Calculated properties

compound & space group & functional & remark & result & experiment \\
\hline
TlCuHgS₂ & P2/c & DFT-r2SCAN & - & r²SCAN bandgap excluding SOC 0.46 eV & - \\
CdFe2I6Cl2 & P-3 & r2SCAN+U+rVV10 shifted to the HSE06 gap & - & n_∞ 2.16; ε_∞ 4.68; RI at 589 nm 2.53; Δn(λ → ∞) 0.130; optical birefringence at 589 nm 0.308; absorption threshold for vertical transitions at α = 1 μm⁻¹ 2.28 eV & - \\
CrCo3Ni4 & I4/mmm & DFT-r2SCAN & - & reflectance at 450 nm 64 %; reflectance at 550 nm 67 %; reflectance at 633 nm 69 %; reflectance at 650 nm 69 % & - \\
Hf2MnIr & Fm-3m & DFT-r2SCAN & - & mean net atomic charge of Hf from Bader analysis 1.56 e; mean net atomic charge of Mn from Bader analysis -0.60 e; mean net atomic charge of Ir from Bader analysis -2.52 e & - \\
BaNiIO6 & P312 & r2SCAN shifted to the HSE06 gap & - & n_∞ 2.01; ε_∞ 4.04; RI at 589 nm 2.21; Δn(λ → ∞) 0.262; optical birefringence at 589 nm 0.496; absorption threshold for vertical transitions at α = 1 μm⁻¹ 2.32 eV & - \\
Cu2SnTe3 & Fdd2 & r2SCAN+rVV10 & - & intraband plasma frequency 0.52 eV; root-mean-square Fermi velocity 2.36 ×10⁵ m/s; ρ_0λ product 459 ×10⁻¹⁶ Ω m²; minimum unscreened plasma frequency 0.39 eV; maximum plasma frequency 0.64 eV; ρ × λ (best axis) 325 ×10⁻¹⁶ Ω m² & - \\
La6SbAs2Te3 & C2/m & r2SCAN+rVV10 & - & elastic constant C46 -10.6 GPa & - \\
ScAsSe & Pnma & r2SCAN shifted to the HSE06 gap & - & n_∞ 4.16; ε_∞ 17.3; RI at 589 nm 4.59; Δn(λ → ∞) 0.709; optical birefringence at 589 nm 1.098; absorption threshold for vertical transitions at α = 1 μm⁻¹ 1.11 eV & - \\
CaMnFeF₆ & P4₂nm & r2SCAN+U & - & onset of opposite-spin states below the top of the valence band 2.05 eV; spin splitting between the conduction band edges 0.15 eV & - \\
C7H4O3S & P21/c & r2SCAN+rVV10 & - & electron effective mass 4.70 m0 & - \\
RbPtWO₆ & Imma & DFT-r2SCAN & - & Pt spin moment magnitude (with SOC) 0.04 μ_B; total m_s (with SOC) 0.04 μB per formula unit & - \\
KPbBiBr₆ & P3̄1c & r2SCAN+rVV10 & - & density-of-states mass of conduction electrons 0.71 m0; effective density of states in the conduction band at 300 K 1.5e+19 cm⁻³; energy of the next conduction band above the lowest one 0.12 eV; hole effective mass m_p* 5.1 m0; density of states effective mass of holes 6.1 m0; effective DOS N_v (T = 300 K) 3.8e+20 cm⁻³ & - \\
Ta₂MnFe₃ & R3̄m & DFT-r2SCAN & - & avg. Bader vol. (Ta) 15.2 Å³; avg. Bader vol. (Mn) 12.3 Å³; avg. Bader vol. (Fe) 12.7 Å³ & - \\
ZnMn₃N₂ & P6₃/mmc & DFT-r2SCAN & - & avg. Bader vol. (Zn) 16.4 Å³; avg. Bader vol. (Mn) 9.8 Å³; avg. Bader vol. (N) 10.2 Å³ & - \\
K₂TlRhBr₆ & R3̄ & r2SCAN+rVV10 shifted to the HSE06 gap & - & calculated onset energy in excess of the band gap E_g 0.00 eV; absorption threshold for vertical transitions at α = 10 μm⁻¹ 2.39 eV; absorption coefficient at 589 nm from direct transitions 0.00 per μm; photovoltaic efficiency limit of a 0.5 μm film from direct optical transitions 15.9 % & - \\
P2Te4O13 & P21/c & r2SCAN+rVV10 & - & energy above the convex hull 0.0 meV/atom; cohesive energy 4.45 eV/atom; density ρ 4.99 g cm⁻³; formation energy with SOC -1.583 eV/atom & density 4.9 g/cm³ (measured density); Te8O10(PO4)4 (phase not stated): formation enthalpy -5844 kJ/mol (298 K) \\
YMgCuAg & F4̄3m & DFT-r2SCAN & - & volume 19.7 Å³ per atom & - \\
K₃Np₃SnS₈ & R3̄m & r2SCAN+rVV10 & - & V_zz(K) -1.73 ×10²¹ V/m²; EFG asymmetry parameter η at the K site 0.29; absolute value of the nuclear quadrupole coupling constant of potassium 2.53 MHz; highest nuclear quadrupole resonance frequency of potassium 1.28 MHz; V_zz(Sn) -0.58 ×10²¹ V/m²; EFG asymmetry parameter η at the Sn site 0.00 & - \\
MgAgZn & Imma & DFT-r2SCAN & - & elastic constant C44 52.8 GPa; elastic constant C55 51.3 GPa; elastic constant C66 38.6 GPa & - \\
La₃Al₄Si₂ & C2/m & DFT-r2SCAN & - & elastic constant C11 142 GPa; elastic constant C12 42.5 GPa; elastic constant C13 27.8 GPa; elastic constant C22 170 GPa; elastic constant C23 42.9 GPa; elastic constant C33 158 GPa & - \\
YHfGe & I4/mmm & DFT-r2SCAN & - & mean interband ε″ (800–2500 nm) 19 & - \\
C₉H₈N₂O₇S & P1̄ & r2SCAN+rVV10 & - & avg. Bader vol. (C) 9.2 Å³; avg. Bader vol. (H) 3.4 Å³; avg. Bader vol. (O) 16.3 Å³; avg. Bader vol. (N) 10.0 Å³; avg. Bader vol. (S) 4.9 Å³ & - \\
Ca₂ScIrO₆ & C2/m & DFT-r2SCAN & - & intraband plasma frequency 1.83 eV; root-mean-square Fermi velocity 2.34 ×10⁵ m/s; ρ_0λ product 36.8 ×10⁻¹⁶ Ω m²; minimum unscreened plasma frequency 1.69 eV; maximum plasma frequency 1.94 eV; ρ × λ (best axis) 31.4 ×10⁻¹⁶ Ω m² & - \\
SrPdGa2 & Cmcm & DFT-r2SCAN & metallic, and in good metals electrons carry most of the heat & K/G 2.35; longitudinal wave velocity 3.76 km/s; shear wave velocity 1.96 km/s; average sound speed v_avg 2.19 km/s; Θ_D 234 K; minimum lattice thermal conductivity 0.55 W m-1 K-1 & - \\